Simulation summary

Formula & Space group & System & Method & Remark & Result \\
\hline
Al(N(CH$_3$)$_2$)Br$_2$* → Al(N(CH$_3$)$_2$)Br* + Br* on the Al/Sc-terminated Al$_3$Sc(111) surface & - & - & harmonic transition-state theory on rev-vdW-DF2 & this method missed its lab check on barriers & log₁₀ of the forward rate constant k$_f$ (s⁻¹) at 200 °C 12.9; log₁₀ of the forward rate constant k$_f$ (s⁻¹) at 300 °C 12.9; log₁₀ of the forward rate constant k$_f$ (s⁻¹) at 400 °C 13.0; log10(k$_{rev}$/s⁻¹) at 300 °C, per site at unit coverages 10.3; base-10 logarithm of the reactive sticking coefficient at 300 °C 0.0 \\
the gas-phase oxidative addition CuI + HCl → CuHClI & - & - & transition-state theory with Eckart tunneling on CCSD(T)//ωB97X-D3(BJ) & the same calculation in ωB97M-V missed its lab check on rates; a large T1 diagnostic; needs a change of spin, so may be far slower; may be far slower at low pressure; a path in another spin may be far faster; its basis overbinds saddles with such heavy atoms, so the barrier is probably too low & log10 of the high-pressure-limit rate constant (cm³ molecule⁻¹ s⁻¹) for the triplet pathway at 100 °C -48.7; log10 of the high-pressure-limit rate constant (cm³ molecule⁻¹ s⁻¹) for the triplet pathway at 200 °C -40.7; log10 of the high-pressure-limit rate constant (cm³ molecule⁻¹ s⁻¹) for the triplet pathway at 300 °C -35.5; log10 of the high-pressure-limit rate constant (cm³ molecule⁻¹ s⁻¹) for the triplet pathway at 400 °C -31.8 \\
monoclinic ZrO$_2$ & - & silicon substituting for zirconium paired with hydrogen at an interstitial site, charge-state-specific ground-state geometry & DD-r²SCAN & not checked against measurements & min eig(P$_{ij}$), elastic dipole tensor, q = -1, E$_F$ − E$_{VBM}$ = 0 (positive for expansion) 5.9 eV; second-largest principal value of the elastic dipole tensor P$_{ij}$ at q = -1 with the Fermi level at the valence band edge (positive sign for expansion) 11.0 eV; maximum eigenvalue of the elastic dipole tensor P$_{ij}$ for q = -1 and E$_F$ = E$_{VBM}$ (positive = expansive) 14.7 eV \\
OH adsorbed on the Si-terminated TaSi$_2$(10-12) surface & - & - & RPBE//rev-vdW-DF2 & the same calculation in rev-vdW-DF2 missed its lab check & E$_{form}$ using H$_2$O gas and H$_2$ gas as references -0.68 eV \\
Sr2Pd2Al & Fdd2 & r2SCAN structure, axes c < a < b & HSE06 + Boltzmann transport with a constant mean free path & not checked against measurements & three-axis-averaged transverse orbital Δρ/ρ(0) at Bℓ = 100 T nm (ℓ the mean free path) 3.0 %; three-axis-averaged transverse orbital Δρ/ρ(0) at Bℓ = 1000 T nm (ℓ the mean free path) 71 %; longitudinal Lorentz-force magnetoresistance Δρ/ρ$_0$ (three-axis mean, B × mean free path = 100 T nm) 0.98 %; longitudinal Lorentz-force magnetoresistance Δρ/ρ$_0$ (three-axis mean, B × mean free path = 1000 T nm) 14 % \\
a-InGaZnO (In:Ga:Zn = 2:1:1) & - & O atom (bonded to 1 In, 1 Ga and 1 Zn; 3.61 Å from the defect) at an O vacancy (charge +2; the missing O was bonded to 3 In and 1 Zn; nearest metals In at 2.2 Å, In at 2.2 Å, In at 2.4 Å, Zn at 2.9 Å and In at 3.6 Å) & HSE06 on r²SCAN geometries & such values missed their lab check; a learned potential made the glass; includes a lasting rearrangement of the glass & ¹⁷O C_Q 4.77 MHz \\
sublimation of 1/2 mol of solid In$_2$I$_6$ to give 1 mol of gaseous InI$_3$ & - & hypothetical molecular crystal, P21/c, primitive cell containing 2 f.u., structure prototype: the Ga analog & rev-vdW-DF2 & this method missed its lab check on differences between like compounds; the real compound may be bridged, and far less volatile; this functional's sublimation energies depend on the pseudopotentials & ΔE$_{sub}$ (static, no vibrations) 116.1 kJ/mol; heat of sublimation at 298 K 111.2 kJ/mol \\
ZnInGaO$_4$ (zinc indium gallium oxide) & #160 & chromium substituting for indium, ordered structure, neutral defect with 3 unpaired electrons, defect concentration 1×10²⁰ cm⁻³, T = 300 K, RTA & HSE06 (partly with r²SCAN force constants) + T-matrix and Boltzmann transport & the same calculation in r2SCAN missed its lab check; leaves out scattering by the defect's spin or reorientation; the real, disordered material conducts heat much less well & cut-off frequency below which phonon modes account for 50% of the lattice heat conduction 1.8 THz; MFP at the 50% point of the phonon thermal conductivity accumulation function 180 nm \\
β-Si$_3$N$_4$(0001) with a mixed termination of 6.0 OH nm⁻² and 6.0 NH nm⁻² & - & etch step (*N)2(*NH)Si(OH) + HCl(g) → (*N)(*NH)SiCl(OH) + *NH (HCl breaking the Si-N back bond (to *N)), 1.50 nm² surface cell & transition-state theory on HSE06-D3(BJ)//r²SCAN+rVV10 with a ωB97M-V cluster correction & r2SCAN+rVV10 missed its lab check on barriers; the surface is metastable, as it has a lower form & log base 10 of the number of barrier crossings per second per open site from the gas at 25 °C and 1 Torr -44.4; log base 10 of the number of barrier crossings per second per open site from the gas at 250 °C and 1 Torr -24.4; log base 10 of the number of barrier crossings per second per open site from the gas at 600 °C and 1 Torr -13.6; log base 10 of the per-second reaction rate constant of the adsorbed species at 25 °C -39.7; log base 10 of the per-second reaction rate constant of the adsorbed species at 250 °C -17.5; log base 10 of the per-second reaction rate constant of the adsorbed species at 600 °C -5.6 \\
EtCOOH adsorbed on bare TiN(100) & - & 0.86 intact molecules per nm² & rev-vdW-DF2 & the same calculation in r2SCAN+rVV10 missed its lab check; at best metastable, as a reacted form is lower in r2SCAN+rVV10 & ΔE$_{ads}$ (negative means binding) -1.07 eV \\
reaction Ru(acac)2(CO)2* → Ru(CH3C(O)CHC(CH2)O)(acac)(CO)2* + H* on Ru(0001) precovered with 12.6 Si per nm² & - & 1.59 nm² cell, acac: acetylacetonate & harmonic transition-state theory on RPBE//rev-vdW-DF2 & the layer has a lower arrangement that the search missed; the barrier may be far too high, as the path may not begin at the reactant's lowest pose; the surface itself rearranges; the layer rearranges into a lower form than its reference; the search may have missed a lower arrangement of the layer; only an estimate, as no saddle converged; may be too fast, as any rise to the separated fragments isn't counted & base-10 logarithm of the reactive sticking coefficient at 300 °C -26.5 \\
HN(CH$_3$)$_2$* dissociation to CH$_3$NHCH$_2$* + H* at the (0001) surface of cobalt & - & - & harmonic transition-state theory on optB88-vdW//rev-vdW-DF2 & the same calculation in rev-vdW-DF2 missed its lab check on barriers & log₁₀ of the forward rate constant k$_f$ (s⁻¹) at 200 °C 3.9; log₁₀ of the forward rate constant k$_f$ (s⁻¹) at 300 °C 5.4; log₁₀ of the forward rate constant k$_f$ (s⁻¹) at 400 °C 6.4; log10(k$_{rev}$/s⁻¹) at 300 °C, per site at unit coverages 5.3; base-10 logarithm of the reactive sticking coefficient at 300 °C -2.2 \\